Calculated properties

compound, space group, case, theory, remark, result
CsBH4, "F-43m, #216", "(001) surface, thickness t = 7.2 Å", DFT-LDA, -, E_vac − E_CBM 1.18 eV
RbCuF3, "Cmmm, #65", "Ba_Rb, 1 of 6 replaced", OFR2, -, N(E) within ~0.4 eV of E_F 0.366 states/eV per atom
Cr8N, P42/mnm, "(100) surface, 12.4 Å film", HSE12, doubtful: it includes the strain energy of another functional's geometry, surface energy γ 3.55 J m-2
Ti2SnN, -, "(11-20) film, about 8 Å thick (on the ordered crystal's own axes), with Pb for the outermost Sn", HSE, -, computed energy gap 0.00 eV